| Compound | Theory | Remark | Result |
|---|---|---|---|
| one Cr atom adsorbed on 2% biaxially tensile-strained free-standing monolayer h-BN with a single B vacancy | RPBE on r2SCAN+rVV10 geometries | the same calculation in r2SCAN+rVV10 missed its lab check | energy relative to an adatom on the pristine sheet (at its deepest site) -8.74 eV; energy relative to an adatom on the pristine sheet (at the transition state for passing through) -7.49 eV |
| single In atom on suspended single-layer 1T-SnS₂ with one V_S in the top face | RPBE on r2SCAN+rVV10 geometries | the same calculation in r2SCAN+rVV10 missed its lab check | energy relative to an adatom on the pristine sheet (at its deepest site) -0.30 eV |